Calculated properties

compound	space group	case	theory	remark	result
LiNbFeSn	F-43m	-	HSE06	-	calculated smallest direct gap 1.812 eV
As4 La2 Mn1 Pt3	P-4m2	spin-restricted	r2SCAN	-	density of states within about 0.4 eV of the Fermi level 0.505 states/eV per atom; energy relative to the ferromagnetic start 1601 meV per Mn atom
Mn6 N1 O1	R-3	-	SevenNet-l3i5 (machine-learned potential)	not the ground state; without LO-TO splitting	highest zone-center phonon frequency 966 cm⁻¹
Co1 Ir1 Mn1 Sn1	F-43m	-	SOGGA11	-	net magnetic moment 1.26 μB per atom
Al4 Mn1 Pd2	R-3m	opposite spins on successive (10-11) layers	r2SCAN	-	net magnetic moment 0.00 μB per atom
Ag2 Co1 La4	C2/m	pressurized to 4 GPa	PBEsol	-	lattice constant a 11.28 Å; lattice constant b 5.043 Å; lattice constant c 6.257 Å; density 8.282 g/cm³; mean distance to the nearest neighbour 2.658 Å; shortest distance from Co to its first shell of neighbours 2.521 Å
Ag3 Ba2 In3 Sr1 Y3	Imm2	-	HSE06	-	formation energy -0.30 eV per atom
C₁₀H₁₀Cl₆IN₂P	C2/m	-	r²SCAN+D4	-	formation energy -0.24 eV per atom
B5 N4 Sb1	Imm2	constrained to the B₅N₄As lattice	WC	-	calculated band gap 0.00 eV
Ag1 Fe2 Ga1 Te4	Fmm2	-	r2SCAN	not the ground state	density of states within about 0.4 eV of the Fermi level 0.584 states/eV per atom; spin polarisation near the Fermi level -66.61 %; largest spin moment on one atom 3.329 μB
C4H9Cl2F3O3PSeSb	P21/c	on the lattice of C4H9Cl2F3O3PSSb	HISS+SOC	-	mean electron effective mass 1.78 electron masses
Fe1 Ni2 Pt3	P-1	P-1 ordering	EAM (force field)	-	bulk modulus 207 GPa